DFT results

In the lab, CaTa2O6 (phase not stated) shows a band gap of 4.0 eV. Within GW (G0W0 from r2SCAN), CaTa2O6 [Pnma] (start: r²SCAN) is found to have a calculated band-gap energy of 5.58 eV.
a HfPdAu2(100) slab [Pmmn] was studied in r2SCAN, where its electron work function equals 4.68 eV.
a beta-Rb2CO3(010) slab was studied in r2SCAN, where its γ_surf equals 0.20 J m⁻².
Within r2SCAN, Hf4GaN2 [Cmcm] is found to have an atomic volume of 14.9 Å³/atom.